{"formula": "C13H13ClN2OS", "sg": "No. 2", "xc": "r2SCAN+rVV10", "distance between the nearest carbon and chlorine atoms [angstrom]": 1.73}
{"formula": "AuCu8Se6", "sg": "No. 148", "xc": "r2SCAN", "distance between the nearest copper and selenium atoms [angstrom]": 2.40, "distance between the nearest gold and selenium atoms [angstrom]": 2.73}
{"formula": "RuFeTaTi", "sg": "No. 99", "xc": "r2SCAN", "distance between the nearest titanium and iron atoms [angstrom]": 2.62, "distance between the nearest tantalum and iron atoms [angstrom]": 2.64, "distance between the nearest titanium and ruthenium atoms [angstrom]": 2.67}
{"formula": "Ce2CaRb3Se6", "sg": "No. 12", "xc": "r2SCAN+rVV10", "distance between the nearest cerium and selenium atoms [angstrom]": 2.92, "distance between the nearest calcium and selenium atoms [angstrom]": 2.99, "distance between the nearest rubidium and selenium atoms [angstrom]": 3.40}
{"formula": "Au5MgGe", "sg": "No. 123", "xc": "r2SCAN", "distance between the nearest gold and germanium atoms [angstrom]": 2.65, "Au–Au nearest-neighbor distance [angstrom]": 2.90, "distance between the nearest magnesium and gold atoms [angstrom]": 2.90}
{"formula": "In2SnTe4", "sg": "P-42m", "xc": "r2SCAN+rVV10", "distance between the nearest indium and tellurium atoms [angstrom]": 2.82, "distance between the nearest tin and tellurium atoms [angstrom]": 3.07}
{"formula": "WPt2", "sg": "Cmcm", "xc": "r2SCAN", "Pt–Pt nearest-neighbor distance [angstrom]": 2.73, "distance between the nearest tungsten and platinum atoms [angstrom]": 2.74}
{"formula": "GdMg3", "sg": "Fm-3m", "xc": "r2SCAN", "distance between the nearest gadolinium and magnesium atoms [angstrom]": 3.18, "Mg–Mg nearest-neighbor distance [angstrom]": 3.18}
{"formula": "La4CaSb5", "sg": "No. 71", "xc": "r2SCAN+rVV10", "distance between the nearest lanthanum and antimony atoms [angstrom]": 3.23, "distance between the nearest calcium and antimony atoms [angstrom]": 3.25}
{"formula": "Sr2LaPtO6", "sg": "P21/c", "xc": "r2SCAN", "distance between the nearest platinum and oxygen atoms [angstrom]": 1.97, "distance between the nearest lanthanum and oxygen atoms [angstrom]": 2.33, "distance between the nearest strontium and oxygen atoms [angstrom]": 2.54}
{"formula": "Sn5Ag", "sg": "No. 65", "xc": "r2SCAN", "distance between the nearest silver and tin atoms [angstrom]": 3.12, "Sn–Sn nearest-neighbor distance [angstrom]": 3.15}
{"formula": "Zn9Ti2Hf", "sg": "No. 166", "xc": "r2SCAN", "Zn–Zn nearest-neighbor distance [angstrom]": 2.47, "distance between the nearest titanium and zinc atoms [angstrom]": 2.89, "distance between the nearest hafnium and zinc atoms [angstrom]": 2.91}
{"formula": "WCeBa2O6", "sg": "No. 2", "xc": "r2SCAN+U", "distance between the nearest tungsten and oxygen atoms [angstrom]": 1.92, "distance between the nearest cerium and oxygen atoms [angstrom]": 2.34, "distance between the nearest barium and oxygen atoms [angstrom]": 2.76}
{"formula": "Ca3NaSb2H", "sg": "No. 71", "xc": "r2SCAN+rVV10", "distance between the nearest sodium and hydrogen atoms [angstrom]": 2.26, "distance between the nearest calcium and hydrogen atoms [angstrom]": 2.34, "distance between the nearest calcium and antimony atoms [angstrom]": 3.16}
{"formula": "Th4Sb2AsP", "sg": "No. 10", "xc": "r2SCAN+rVV10", "distance between the nearest thorium and phosphorus atoms [angstrom]": 2.91, "distance between the nearest thorium and arsenic atoms [angstrom]": 2.97, "distance between the nearest thorium and antimony atoms [angstrom]": 3.17}
{"formula": "AlAg5Ca6", "sg": "No. 71", "xc": "r2SCAN", "distance between the nearest calcium and silver atoms [angstrom]": 3.14, "distance between the nearest calcium and aluminum atoms [angstrom]": 3.20}
{"formula": "Sc6Ge2P3Se", "sg": "No. 12", "xc": "r2SCAN", "distance between the nearest scandium and phosphorus atoms [angstrom]": 2.63, "distance between the nearest scandium and germanium atoms [angstrom]": 2.73, "distance between the nearest scandium and selenium atoms [angstrom]": 2.77}
{"formula": "MnMg13", "sg": "No. 12", "xc": "r2SCAN", "distance between the nearest magnesium and manganese atoms [angstrom]": 2.86, "Mg–Mg nearest-neighbor distance [angstrom]": 2.93}
{"formula": "PbBaCs2Sb2", "sg": "No. 26", "xc": "r2SCAN+rVV10", "distance between the nearest lead and antimony atoms [angstrom]": 2.96, "distance between the nearest barium and antimony atoms [angstrom]": 3.42, "distance between the nearest cesium and lead atoms [angstrom]": 3.79, "distance between the nearest cesium and antimony atoms [angstrom]": 3.81}
{"formula": "PbXe3F18As2", "sg": "No. 12", "xc": "r2SCAN+rVV10", "distance between the nearest arsenic and fluorine atoms [angstrom]": 1.71, "distance between the nearest xenon and fluorine atoms [angstrom]": 2.01, "distance between the nearest lead and fluorine atoms [angstrom]": 2.47}
{"formula": "NiTi2Te4", "sg": "C2/m", "xc": "r2SCAN", "distance between the nearest nickel and tellurium atoms [angstrom]": 2.69, "distance between the nearest titanium and tellurium atoms [angstrom]": 2.74}
{"formula": "NpBi6O12", "sg": "No. 148", "xc": "r2SCAN", "distance between the nearest neptunium and oxygen atoms [angstrom]": 2.07, "distance between the nearest bismuth and oxygen atoms [angstrom]": 2.15}
{"formula": "ScLiSiO4", "sg": "No. 62", "xc": "r2SCAN", "distance between the nearest silicon and oxygen atoms [angstrom]": 1.60, "distance between the nearest scandium and oxygen atoms [angstrom]": 2.06, "distance between the nearest lithium and oxygen atoms [angstrom]": 2.14}
{"formula": "Al5Yb7Ge8", "sg": "No. 12", "xc": "r2SCAN", "Ge–Ge nearest-neighbor distance [angstrom]": 2.53, "distance between the nearest aluminum and germanium atoms [angstrom]": 2.54, "distance between the nearest ytterbium and germanium atoms [angstrom]": 2.90}
{"formula": "ZnPd4Y2Si3", "sg": "No. 115", "xc": "r2SCAN", "distance between the nearest palladium and silicon atoms [angstrom]": 2.35, "distance between the nearest palladium and zinc atoms [angstrom]": 2.48, "distance between the nearest yttrium and palladium atoms [angstrom]": 3.15}
{"formula": "NbSbO5", "sg": "No. 15", "xc": "r2SCAN", "distance between the nearest niobium and oxygen atoms [angstrom]": 1.89, "distance between the nearest antimony and oxygen atoms [angstrom]": 1.94}
{"formula": "Tc2Sc5O12", "sg": "No. 12", "xc": "r2SCAN", "distance between the nearest technetium and oxygen atoms [angstrom]": 1.92, "distance between the nearest scandium and oxygen atoms [angstrom]": 2.04}
{"formula": "NiZnGeO4", "sg": "No. 91", "xc": "r2SCAN+U", "distance between the nearest germanium and oxygen atoms [angstrom]": 1.78, "distance between the nearest nickel and oxygen atoms [angstrom]": 2.06, "distance between the nearest zinc and oxygen atoms [angstrom]": 2.09}
{"formula": "Co2NbB2", "sg": "No. 36", "xc": "r2SCAN", "B–B nearest-neighbor distance [angstrom]": 1.84, "distance between the nearest cobalt and boron atoms [angstrom]": 2.04, "distance between the nearest niobium and boron atoms [angstrom]": 2.47}
{"formula": "TaFeRhPt", "sg": "Pmmm", "xc": "r2SCAN", "distance between the nearest iron and platinum atoms [angstrom]": 2.70, "distance between the nearest tantalum and rhodium atoms [angstrom]": 2.70}
{"formula": "C8H4O4Sn", "sg": "No. 5", "xc": "r2SCAN+rVV10", "distance between the nearest hydrogen and carbon atoms [angstrom]": 1.08, "distance between the nearest carbon and oxygen atoms [angstrom]": 1.24, "C–C nearest-neighbor distance [angstrom]": 1.39, "distance between the nearest tin and oxygen atoms [angstrom]": 2.21}
{"formula": "C16H12N4O4Zn", "sg": "No. 15", "xc": "r2SCAN+rVV10", "distance between the nearest carbon and hydrogen atoms [angstrom]": 1.08, "distance between the nearest carbon and oxygen atoms [angstrom]": 1.24, "distance between the nearest carbon and nitrogen atoms [angstrom]": 1.32, "C–C nearest-neighbor distance [angstrom]": 1.33, "distance between the nearest zinc and oxygen atoms [angstrom]": 1.97}